At the r2SCAN meta-GGA level, Mg substituted for Si at the (211) twin boundary of C11b-type WSi2 (solute swapped for a Si atom 2.5 Å from the plane of the boundary, one per 0.85 nm² of boundary area) (remark: not checked against measurements) shows a segregation energy from a substitutional site in bulk WSi2 (negative if bound) of -0.09 eV.
According to BEEF-vdW on rev-vdW-DF2 geometries, an ordered monolayer of the phosphonic acid C6H7O3P (R-PO(OH)2 → RPO3H* + ½ H2, R = phenyl) on bare (111)-oriented nickel surface (molecular coverage 4.81 nm⁻², 2 per periodic cell) (remark: not checked against measurements; uncertain by about 0.2 μB) has a change in the ferromagnetic slab's spin moment on coating of 0.2 μB per molecule.
According to binary-encounter-Bethe (BEB) theory on G0W0 levels//ωB97X-D3(BJ), gaseous InMe2(NHtBu) (name: (tert-butylamido)dimethylindium) (remark: not checked against measurements) has a total electron-impact ionization cross section at 10 eV of 0.435 Å², a total electron-impact ionization cross section at 12 eV of 1.35 Å², a total electron-impact ionization cross section at 15 eV of 4.00 Å², a total electron-impact ionization cross section at 20 eV of 9.82 Å², a total electron-impact ionization cross section at 30 eV of 18.0 Å² and a total electron-impact ionization cross section at 50 eV of 24.6 Å².
According to DD-PBE0 on HSE06 geometries, Mg on Al's site next to Ti on Al's site in wurtzite AlN (P63mc) (charge +1, spin 1/2, about Cs symmetry, nucleus: Al with 4 N at 1.89 Å, 2.87 Å from the atom with the most spin) has a quadrupole coupling eQVzz/h of ²⁷Al of 1.09 MHz and a net spin on the atom (in its Voronoi cell) of -0.004 electrons.
At the ωB97M-V/C-PCM//B3LYP-D4 with no outer waters level, the aqueous equilibrium [Mo(OH)4(H2O)2] + C2H4O2 ⇌ [Mo(C2H3O2)(OH)3(H2O)2] + H2O (ligand, in any protonation state: acetate) (remark: not checked against measurements, and ωB97M-V/SMD's mean absolute error on binding constants is 9.3 log units) shows a log10 of the equilibrium constant at 25 °C of 6.0.
At the LC-ωPBE-D3(BJ)/SMD//B3LYP-D4 level, the aqueous oxidation of the Al-P bond of Al(OH)2(H2O)-PH2 (a cluster model of AlP) by Br2 (3 further explicit waters, etchant at 1 mol/L, multistep oxidation) (remark: this method missed its lab check; no saddle was found, so a constrained structure stands in for it; in ωB97M-V/SMD it lies below a neighboring minimum, so is no barrier from that side; includes the metal's uptake of water; the metal may hold too few waters) shows a Gibbs energy of the first transition state relative to the separated reactants (P-Br forms and Br-Br breaks, 25 °C) of 0.6 kJ/mol and a Gibbs energy of the second transition state relative to the separated reactants (Al-P breaks, 25 °C) of -208.7 kJ/mol.
According to rev-vdW-DF2//r²SCAN+rVV10, the reaction O-H* + ZrCp(NMe2)3 → O-Zr(C5H5)(NMe2)2* + HNMe2 (first ligand exchange) on hydroxylated wurtzite ZnO(10-10), with 3.0 terminal OH, 3.0 bridging OH and 3.0 H2O per nm² (1.34 nm² cell) (remark: r2SCAN+rVV10 missed its lab check on barriers; a higher saddle may lie on the way; the saddle covers only a later part of the step; the saddle covers only part of the step; the saddle may be that of another motion) has a reverse barrier (from the adsorbed products) of 0.70 eV.
According to RPBE//r²SCAN+rVV10, the etch step (*Ge)2GeBr2 → the surface without it + GeBr2(g) (GeBr2 leaving; once the site has reacted with 1 Br2) on germanium (100) surface in the 2×1 reconstruction with one bromine atom at each end of every dimer (cell area 1.28 nm²) (remark: not checked against measurements; includes the strain of a crowded layer; one ligand starts as a bridge to another atom; other bonds change too) has a reaction energy (to the adsorbed products, before desorption) of -1.59 eV.
At the HSE06 hybrid DFT level, interstitial Si near the interface of HfO2/SiO2 on Si(001) (1.3 Å into the amorphous HfO2 from interface 2, the first interface of SiO2 with HfO2, bonded to 1 Hf + 3 O at charge +2, bonded to 3 O + 1 Si at charge 0) (remark: one site in one model; shallow levels aren't counted; includes a wider rearrangement of the stack; its depth differs with its charge) shows a stable charge with the Fermi level at the VBM of Si of 2 e and a stable charge with the Fermi level at the CBM of Si of 1 e.
At the r²SCAN on HSE06 geometries level, a pair made of Zr at the Hf position and Ta at the Hf position in monoclinic hafnia (charge 0, spin 1/2, about C1 symmetry, nucleus: Hf with 7 O at 2.05 to 2.25 Å, 4.04 Å from the atom with the most spin) (remark: hardly checked against measurements for such a metal; the isotropic part lacks core polarization) shows an isotropic ¹⁷⁷Hf hyperfine coupling a of 6.49 MHz and an axial ¹⁷⁷Hf hyperfine coupling b (A∥ = a + 2b) of 0.56 MHz.
At the r²SCAN molecular dynamics level, the recoil ejection of Mo from the surface of F/Mo(110) at a coverage of 1.2 atoms/nm² (kick along the outward normal to Mo, 10 Mo-Mo and 1 Mo-F bonds to the surface, 1.48 Å below the highest atom, 0.84 nm² cell at 0 K) (remark: this method missed its lab check on differences between elements' cohesive energies; it probably has to squeeze past another atom; from the kinematics of one elastic head-on hit from behind, so not a sputtering threshold) shows a minimum He ion energy to give the threshold recoil of 52.0 eV, a minimum Ne ion energy to give the threshold recoil of 13.9 eV, a minimum Ar ion energy to give the threshold recoil of 9.63 eV, a minimum Kr ion energy to give the threshold recoil of 8.03 eV, a minimum Xe ion energy to give the threshold recoil of 8.19 eV and a minimum electron energy to give the threshold recoil of 275 keV.
According to rev-vdW-DF2, F(ads) on Pt(111) has a shortest bond from adsorbate F to surface Pt of 1.97 Å.